Computed values

Q: What does HLE17 give for monoclinic Ba2Sr2AgAuO4F2 (C2/m) (4 + 4 superlattice)?
A: The calculated electronic band gap is 3.56 eV.

Q: What does r2SCAN+rVV10 give for a nanosheet of PbZnSe2 (two layers, turned 180°, Se over Se)?
A: The calculated electronic band gap is 0.00 eV.

Task: estimate the DFT (LDA) result for Ti3V3MoFe (R-3) (2 + 2 superlattice).
Answer: calculated electronic band gap 0.00 eV

Task: estimate the DD-r2SCANH result for Mg2GeSiN4 (I-4).
Answer: calculated electronic band gap 5.58 eV

Task: estimate the hybrid DFT (HSE06) result for trigonal LuAgTe2 (P-3m1).
Answer: calculated electronic band gap 1.34 eV

Q: What does HSE06+D3(BJ) give for NbSeS (P3m1) (1 + 1 superlattice)?
A: The calculated electronic band gap is 0.00 eV.

Task: estimate the DFT-PBEsol result for tetragonal MnMoCo2Ni4 (P4/mmm) (2 + 2 superlattice).
Answer: calculated electronic band gap 0.00 eV

Task: estimate the DFT-PBEsol result for monoclinic TaAsP (Cm).
Answer: calculated electronic band gap 0.00 eV